DFT results

Ge2Hf2NiPt (P-4m2, No. 115)
functional: PET-MAD-S 1.6 (machine-learned potential)
lowest optical phonon at the zone centre (negative if imaginary): 97.78 cm⁻¹